## cesium indium hydride (CsInH$_{2}$) (space group Cmcm, no. 63)
evGW0 results
computed band gap E$_{g}$: 1.8 eV

## yttrium chromium sulfide (YCrS$_{3}$) (space group Pnma, no. 62)
r2SCAN results
computed E$_{g}$ (direct): 0.87 eV